Calculated properties

optB86b-vdW predicts that WP (tungsten phosphide) (P63/mmc) (at 2.5 GPa, starting from the wurtzite structure) has an average DOS within approximately ±0.2 eV of the Fermi level of 0.948 states/eV per atom, an average band velocity magnitude at EF of 4.115 10⁵ m/s and an enthalpy per atom referenced to the WC-type polymorph of 795.8 meV per atom.
optB88-vdW predicts that NbNi9Al2 (P4/mmm) (-1.5% uniaxial strain along [100]) (remark: doubtful) has an average DOS within approximately ±0.4 eV of the Fermi level of 0.528 states/eV per atom.
DFT-LDA predicts that Sn (P63/mmc) has an average DOS within approximately ±0.2 eV of the Fermi level of 0.029 states/eV per atom, a G_VRH of 27.76 GPa, a modulus of elasticity (Hill average) of 69.32 GPa, an elastic stiffness coefficient c11 of 85.96 GPa, an elastic stiffness coefficient c12 of 29.18 GPa and an elastic stiffness coefficient c13 of 21.82 GPa. When Sn (tetragonal, I41/amd) is measured, the shear modulus is 18 GPa (298 K). When Sn (β, I41/amd) is measured, the Young's modulus is 54 GPa.
PET-MAD-S 1.6 (machine-learned potential) gives Ag2Ga2SeTe3 (Fmm2) (remark: without LO-TO splitting) a highest Γ-point phonon frequency of 259 1/cm.